Simulation summary

Compound	Space group	Theory	Result
ordered SrMgZn0.5Hg1.5Si2	Cm, no. 8	DFT (r2SCAN)	formation energy -0.21 eV per atom
In2TiBr2I4	C2/m, no. 12	hybrid DFT (HSE06)	mean distance from the Ti site to its 6 nearest neighbours 2.661 Å